Simulation summary

Sn2NbLa [Cmcm, no. 63]; PET-MAD, harmonic, on a structure that the potential relaxed and DFT didn't; lowest Γ-point optical phonon frequency from a machine-learned potential (negative if imaginary) 27 cm^-1; highest zone-centre mode wavenumber from an ML force field neglecting LO/TO splitting 218 cm^-1; MLIP-predicted frequency of the softest cell-doubling mode (negative for an unstable mode) 11 cm^-1; imaginary soft-mode frequency from an ML potential (most negative value, 0 if none) 0 cm^-1; maximum phonon frequency (machine-learning potential) 233 cm^-1; mean phonon frequency ⟨ω⟩ (MLIP) 108 cm^-1
ZnCoTiSb2 [Pm, no. 6]; PET-MAD, harmonic, on a structure that the potential relaxed and DFT didn't; lowest Γ-point optical phonon frequency from a machine-learned potential (negative if imaginary) 4 cm^-1; highest zone-centre mode wavenumber from an ML force field neglecting LO/TO splitting 309 cm^-1; MLIP-predicted frequency of the softest cell-doubling mode (negative for an unstable mode) -3 cm^-1; maximum phonon frequency (machine-learning potential) 317 cm^-1
Ge2S3F2 [C222_1, no. 20]; PET-MAD, harmonic, on a structure that the potential relaxed and DFT didn't; lowest Γ-point optical phonon frequency from a machine-learned potential (negative if imaginary) 13 cm^-1; highest zone-centre mode wavenumber from an ML force field neglecting LO/TO splitting 847 cm^-1; MLIP-predicted frequency of the softest cell-doubling mode (negative for an unstable mode) 6 cm^-1; imaginary soft-mode frequency from an ML potential (most negative value, 0 if none) 0 cm^-1; maximum phonon frequency (machine-learning potential) 847 cm^-1; mean phonon frequency ⟨ω⟩ (MLIP) 261 cm^-1
Ti3AlP4 [P3m1]; PET-MAD, harmonic, on a structure that the potential relaxed and DFT didn't; lowest Γ-point optical phonon frequency from a machine-learned potential (negative if imaginary) 13 cm^-1; highest zone-centre mode wavenumber from an ML force field neglecting LO/TO splitting 533 cm^-1; MLIP-predicted frequency of the softest cell-doubling mode (negative for an unstable mode) 5 cm^-1; imaginary soft-mode frequency from an ML potential (most negative value, 0 if none) 0 cm^-1; maximum phonon frequency (machine-learning potential) 533 cm^-1; mean phonon frequency ⟨ω⟩ (MLIP) 278 cm^-1
Zr2PtSb4 [Cmcm]; PET-MAD, harmonic, on a structure that the potential relaxed and DFT didn't; lowest Γ-point optical phonon frequency from a machine-learned potential (negative if imaginary) 23 cm^-1; highest zone-centre mode wavenumber from an ML force field neglecting LO/TO splitting 217 cm^-1; MLIP-predicted frequency of the softest cell-doubling mode (negative for an unstable mode) -14 cm^-1; imaginary soft-mode frequency from an ML potential (most negative value, 0 if none) -14 cm^-1; maximum phonon frequency (machine-learning potential) 218 cm^-1
Zr2CuSi [I-4m2]; PET-OMat, harmonic, on a structure that the potential relaxed and DFT didn't; lowest Γ-point optical phonon frequency from a machine-learned potential (negative if imaginary) 71 cm^-1; highest zone-centre mode wavenumber from an ML force field neglecting LO/TO splitting 346 cm^-1; MLIP-predicted frequency of the softest cell-doubling mode (negative for an unstable mode) -23 cm^-1; imaginary soft-mode frequency from an ML potential (most negative value, 0 if none) -23 cm^-1; maximum phonon frequency (machine-learning potential) 349 cm^-1
MoBi2O5 [Pc, no. 7]; PET-MAD, harmonic, on a structure that the potential relaxed and DFT didn't; lowest Γ-point optical phonon frequency from a machine-learned potential (negative if imaginary) -15 cm^-1; highest zone-centre mode wavenumber from an ML force field neglecting LO/TO splitting 940 cm^-1; MLIP-predicted frequency of the softest cell-doubling mode (negative for an unstable mode) -19 cm^-1; imaginary soft-mode frequency from an ML potential (most negative value, 0 if none) -19 cm^-1; maximum phonon frequency (machine-learning potential) 947 cm^-1
Mn2W5B6 [Amm2, no. 38]; a learned potential, harmonic, on a structure that the potential relaxed and DFT didn't; lowest Γ-point optical phonon frequency from a machine-learned potential (negative if imaginary) 79 cm^-1; highest zone-centre mode wavenumber from an ML force field neglecting LO/TO splitting 726 cm^-1; MLIP-predicted frequency of the softest cell-doubling mode (negative for an unstable mode) 39 cm^-1; imaginary soft-mode frequency from an ML potential (most negative value, 0 if none) 0 cm^-1; maximum phonon frequency (machine-learning potential) 751 cm^-1; mean phonon frequency ⟨ω⟩ (MLIP) 364 cm^-1
CsClO4 (cesium perchlorate) [I4_1/amd, no. 141]; a learned potential, harmonic, on a structure that the potential relaxed and DFT didn't; lowest Γ-point optical phonon frequency from a machine-learned potential (negative if imaginary) 14 cm^-1; highest zone-centre mode wavenumber from an ML force field neglecting LO/TO splitting 1152 cm^-1; MLIP-predicted frequency of the softest cell-doubling mode (negative for an unstable mode) -8 cm^-1; maximum phonon frequency (machine-learning potential) 1193 cm^-1
CoZnSr2O4 [P3_121, no. 152]; PET-OMat, harmonic, on a structure that the potential relaxed and DFT didn't; lowest Γ-point optical phonon frequency from a machine-learned potential (negative if imaginary) 35 cm^-1; highest zone-centre mode wavenumber from an ML force field neglecting LO/TO splitting 591 cm^-1; MLIP-predicted frequency of the softest cell-doubling mode (negative for an unstable mode) 21 cm^-1; imaginary soft-mode frequency from an ML potential (most negative value, 0 if none) 0 cm^-1; maximum phonon frequency (machine-learning potential) 598 cm^-1; mean phonon frequency ⟨ω⟩ (MLIP) 249 cm^-1
Cu2AgSbO4 [Pm, no. 6]; PET-OMat, harmonic, on a structure that the potential relaxed and DFT didn't; lowest Γ-point optical phonon frequency from a machine-learned potential (negative if imaginary) 8 cm^-1; highest zone-centre mode wavenumber from an ML force field neglecting LO/TO splitting 668 cm^-1; MLIP-predicted frequency of the softest cell-doubling mode (negative for an unstable mode) 4 cm^-1; imaginary soft-mode frequency from an ML potential (most negative value, 0 if none) 0 cm^-1; maximum phonon frequency (machine-learning potential) 671 cm^-1; mean phonon frequency ⟨ω⟩ (MLIP) 297 cm^-1
MgCaGe2 [Pnma, no. 62]; PET-MAD, harmonic, on a structure that the potential relaxed and DFT didn't; lowest Γ-point optical phonon frequency from a machine-learned potential (negative if imaginary) 43 cm^-1; highest zone-centre mode wavenumber from an ML force field neglecting LO/TO splitting 294 cm^-1; MLIP-predicted frequency of the softest cell-doubling mode (negative for an unstable mode) 30 cm^-1; imaginary soft-mode frequency from an ML potential (most negative value, 0 if none) 0 cm^-1; maximum phonon frequency (machine-learning potential) 298 cm^-1; mean phonon frequency ⟨ω⟩ (MLIP) 163 cm^-1
AlNbMoO7 [P21212]; PET-MAD, harmonic, on a structure that the potential relaxed and DFT didn't; lowest Γ-point optical phonon frequency from a machine-learned potential (negative if imaginary) -144 cm^-1; highest zone-centre mode wavenumber from an ML force field neglecting LO/TO splitting 956 cm^-1; MLIP-predicted frequency of the softest cell-doubling mode (negative for an unstable mode) -144 cm^-1; imaginary soft-mode frequency from an ML potential (most negative value, 0 if none) -144 cm^-1; maximum phonon frequency (machine-learning potential) 961 cm^-1
Nb3SbS6 [P63/mcm], element: Sb; PET-MAD, harmonic, on a structure that the potential relaxed and DFT didn't; lowest Γ-point optical phonon frequency from a machine-learned potential (negative if imaginary) 51 cm^-1; highest zone-centre mode wavenumber from an ML force field neglecting LO/TO splitting 378 cm^-1; MLIP-predicted frequency of the softest cell-doubling mode (negative for an unstable mode) 34 cm^-1; imaginary soft-mode frequency from an ML potential (most negative value, 0 if none) 0 cm^-1; maximum phonon frequency (machine-learning potential) 378 cm^-1; mean phonon frequency ⟨ω⟩ (MLIP) 238 cm^-1
CoZn2F6 [P4_2/mnm, no. 136]; PET-OMat, harmonic, on a structure that the potential relaxed and DFT didn't; lowest Γ-point optical phonon frequency from a machine-learned potential (negative if imaginary) 49 cm^-1; highest zone-centre mode wavenumber from an ML force field neglecting LO/TO splitting 484 cm^-1; MLIP-predicted frequency of the softest cell-doubling mode (negative for an unstable mode) 47 cm^-1; imaginary soft-mode frequency from an ML potential (most negative value, 0 if none) 0 cm^-1; maximum phonon frequency (machine-learning potential) 501 cm^-1; mean phonon frequency ⟨ω⟩ (MLIP) 245 cm^-1
WNbSrO6 [P4/nmm, no. 129]; PET-MAD, harmonic, on a structure that the potential relaxed and DFT didn't; lowest Γ-point optical phonon frequency from a machine-learned potential (negative if imaginary) 47 cm^-1; highest zone-centre mode wavenumber from an ML force field neglecting LO/TO splitting 852 cm^-1; MLIP-predicted frequency of the softest cell-doubling mode (negative for an unstable mode) 40 cm^-1; imaginary soft-mode frequency from an ML potential (most negative value, 0 if none) 0 cm^-1; maximum phonon frequency (machine-learning potential) 852 cm^-1; mean phonon frequency ⟨ω⟩ (MLIP) 319 cm^-1